Compound, System, Theory, Remark, Transition level above valence band of 4H-SiC (0/-1) [eV]
H interstitial at SiO2/4H-SiC interfaces on the two polar faces, "1.5 Å into the amorphous SiO2 from interface 2, the C face, (000-1), of 4H-SiC against SiO2, bonded to 2 O at charge +1, bonded to 1 O at charge -1", HISS, "one site in one model; a metastable level in HSE06; includes a wider rearrangement of the stack; the H stays a proton, with its electrons on the stack's own atoms; not converged with the cell's size; its depth differs with its charge; the same calculation in HSE06 missed its lab check", 1.85